| compound | case | theory | dNN(H–Hf) [angstrom] | bond-stretching force constant k between H and its nearest Hf neighbor [eV/Å²] | d(H–O) for the 4th nearest O atom [angstrom] | spring constant along the line from hydrogen to the 4th closest oxygen atom [eV/Å²] |
|---|---|---|---|---|---|---|
| monoclinic HfO2 | H_{i} defect, charge +1 | PBEsol | 2.33 | 2.7 | 2.44 | -0.6 |